Ru substituting for Ir at the Σ5 (310)[001] symmetric tilt grain boundary in CsCl-type IrAl, one solute atom per 0.85 nm²; r²SCAN (remark: not checked against measurements); segregation energy from a substitutional site in bulk IrAl (negative if bound) (most stable site) 0.30 eV